At the rev-vdW-DF2 level, hexagonal GeSb2Te4 (lattice parameters set to SnSb2Te4 values) shows a mean NN distance of 3.037 Å and a mean bond length between the Ge site and its 6 nearest neighbours of 3.034 Å. At the DFT-PBE level, Nb2Hf2ZrN5 [Imm2, orthorhombic] (lattice parameters set to ZrTi2Nb2N5 values) shows a mean NN distance of 2.181 Å and a mean bond length between the Hf site and its 6 nearest neighbours of 2.195 Å. According to DFT-PBE, NiPd2PtGe4 [Pm, monoclinic] (under biaxial strain of +1% in the (001) plane, other dimensions fixed) has a mean NN distance of 2.479 Å, a shortest bond length from Pd to its first coordination sphere of 2.450 Å and a distance from Pd to its farthest first-shell neighbor of 3.013 Å. At the DFT-PBEsol level, SnBaTe2 [R-3m, rhombohedral] (lattice parameters set to BaHgTe2 values) shows a mean NN distance of 3.213 Å and a mean bond length between the Sn site and its 6 nearest neighbours of 3.162 Å. Experiment gives ZnO (F-43m) a = 4.463 Å (zinc blende). At the DFT-PBE level, zinc blende ZnO shows a mean NN distance of 2.004 Å, a cell parameter a of 4.629 Å and a mean bond length between the Zn site and its 4 nearest neighbours of 2.004 Å. At the DFT-PBEsol level, Ni5Co4Fe2Mn [Pmmm, orthorhombic] (+3.6% [001] uniaxial strain, lateral dimensions fixed) shows a mean NN distance of 2.471 Å, a shortest bond length from Fe to its first coordination sphere of 2.471 Å and a distance from Fe to its farthest first-shell neighbor of 2.504 Å. According to PBE+D3(BJ), AuGaSSe [P3m1] (remark: doubtful) has a mean NN distance of 2.389 Å and an average distance from the Ga site to the atoms in its nearest-neighbour shell of 2.291 Å. According to DFT-PBEsol, GaCoRe2 [Fm-3m, cubic] (lattice parameters set to Fe2CoGa values) has a mean NN distance of 2.452 Å and a mean bond length between the Re site and its 8 nearest neighbours of 2.452 Å. At the DFT-PBE level, SnO2 [P6222] (on the lattice of TiO2) shows a mean NN distance of 1.919 Å and a mean bond length between the Sn site and its 4 nearest neighbours of 1.919 Å. At the DFT-PBE level, SnTl2F6 [P-3m1, trigonal] (lattice parameters set to Cs2SnF6 values) (remark: doubtful) shows a mean NN distance of 2.270 Å. At the DFT-PBEsol level, Sn2Hf2S7Se [Cm, monoclinic] (under biaxial strain of +2% in the (001) plane, other dimensions fixed) shows a mean NN distance of 2.550 Å, a shortest bond length from Se to its first coordination sphere of 2.675 Å and a distance from Se to its farthest first-shell neighbor of 2.723 Å. At the DFT-PBE level, ordered Zn0.5Cd0.5Se [P3m1, trigonal] (under biaxial strain of +3.6% in the (0001) plane, other dimensions fixed) shows a mean NN distance of 2.595 Å, a shortest bond length from Zn to its first coordination sphere of 2.514 Å and a distance from Zn to its farthest first-shell neighbor of 2.621 Å. According to DFT-r2SCAN, an isolated sheet of As2Te3 (ε_biax = +2.4% in plane) has a mean NN distance of 2.697 Å, a thickness d from the bottommost to the topmost atom of 5.963 Å, a shortest bond length from As to its first coordination sphere of 2.609 Å and a distance from As to its farthest first-shell neighbor of 2.992 Å. At the DFT-PBEsol level, CrMo5W2N8 [Pm, monoclinic] (-3% [010] uniaxial strain, lateral dimensions fixed) shows a mean NN distance of 2.108 Å, a shortest bond length from Mo to its first coordination sphere of 2.088 Å and a distance from Mo to its farthest first-shell neighbor of 2.193 Å. According to DFT-PBEsol, Y2O2Se [I4/mmm, tetragonal] (lattice parameters set to Sc2O2Se values) has a mean NN distance of 2.307 Å and a mean bond length between the Y site and its 4 nearest neighbours of 2.127 Å. At the PBE+D3(BJ) level, VSSe [P-3m1] (on the lattice of TiSSe) shows a mean NN distance of 2.435 Å and a mean bond length between the V site and its 6 nearest neighbours of 2.460 Å. According to DFT-PBE, AgNd2LiP4 [P-4m2, tetragonal] (lattice parameters set to LiNd2AgAs4 values) has a mean NN distance of 2.803 Å and a mean bond length between the P site and its 8 nearest neighbours of 2.915 Å. At the DFT-PBEsol level, GaLaSrO4 [I4mm, tetragonal] (under biaxial strain of -1.5% in the (100) plane, other dimensions fixed) shows a mean NN distance of 2.076 Å, a shortest bond length from O to its first coordination sphere of 1.897 Å and a distance from O to its farthest first-shell neighbor of 2.370 Å. According to rev-vdW-DF2, ZrWSe3Te [P3m1, trigonal] (lattice parameters set to WMoSe3Te values) has a mean NN distance of 2.623 Å and a mean bond length between the Zr site and its 6 nearest neighbours of 2.644 Å. At the DFT-PBEsol level, xenotime YPO4 (lattice parameters set to LuPO4 values) shows a mean NN distance of 1.660 Å and a mean bond length between the Y site and its 8 nearest neighbours of 2.302 Å. According to DFT-PBE, NiPtSi2 [Pmc2_1, orthorhombic] (lattice parameters set to PtPdSi2 values) has a mean NN distance of 2.397 Å and a mean bond length between the Ni site and its 10 nearest neighbours of 2.644 Å. At the DFT-PBE level, YLa5O9 [R3, rhombohedral] (under biaxial strain of +3.6% in the (0001) plane, other dimensions fixed) shows a mean NN distance of 2.382 Å, a shortest bond length from La to its first coordination sphere of 2.375 Å and a distance from La to its farthest first-shell neighbor of 2.918 Å. At the DFT (LDA) level, NbTaV2O8 [C2/m, monoclinic] (under biaxial strain of +3% in the (100) plane, other dimensions fixed) shows a mean NN distance of 2.001 Å, a shortest bond length from O to its first coordination sphere of 1.991 Å and a distance from O to its farthest first-shell neighbor of 2.024 Å. According to PBE+D3(BJ), MgI2O6 [P3] (+1.6% biaxial strain in the (0001) plane, other dimensions held) has a mean NN distance of 1.869 Å, a shortest bond length from O to its first coordination sphere of 1.836 Å and a distance from O to its farthest first-shell neighbor of 2.097 Å. At the DFT-PBEsol level, InGaAl2Sb4 [Cm] (+1% uniaxial strain along [001], other dimensions held) shows a mean NN distance of 2.676 Å, a shortest bond length from In to its first coordination sphere of 2.788 Å and a distance from In to its farthest first-shell neighbor of 2.817 Å. At the DFT-PBE level, LiAu [Pm-3m] (on the lattice of LiHg) shows a mean NN distance of 2.888 Å and a mean bond length between the Au site and its 8 nearest neighbours of 2.888 Å. According to DFT-PBEsol, TiSrO3 [Amm2, orthorhombic] (lattice parameters set to BaTiO3 values) has a mean NN distance of 2.038 Å and a mean bond length between the Sr site and its 12 nearest neighbours of 2.838 Å. According to DFT-PBEsol, an isolated sheet of TiSeTe (lattice parameters set to MoSeTe values) has a mean NN distance of 2.587 Å, a thickness d from the bottommost to the topmost atom of 3.528 Å and a mean bond length between the Ti site and its 6 nearest neighbours of 2.635 Å. According to DFT-PBE, TiCoTa [P3m1, trigonal] (lattice parameters set to TaCoMo values) has a mean NN distance of 2.673 Å and a mean bond length between the Ti site and its 8 nearest neighbours of 2.720 Å. At the DFT-PBE level, SnHfO4 [Cmmm, orthorhombic] (-1.5% [010] uniaxial strain, lateral dimensions fixed) shows a mean NN distance of 2.080 Å, a shortest bond length from O to its first coordination sphere of 2.074 Å and a distance from O to its farthest first-shell neighbor of 2.097 Å. At the DFT-PBEsol level, CdCO [I2_12_12_1, orthorhombic] (under biaxial strain of +3% in the (001) plane, other dimensions fixed) shows a mean NN distance of 1.686 Å, a shortest bond length from C to its first coordination sphere of 1.431 Å and a distance from C to its farthest first-shell neighbor of 1.431 Å. According to DFT-r2SCAN, ThIr2Si2 [P4/nmm] (+3% biaxial strain in the (001) plane, other dimensions held) has a mean NN distance of 2.621 Å, a shortest bond length from Si to its first coordination sphere of 2.454 Å and a distance from Si to its farthest first-shell neighbor of 2.507 Å.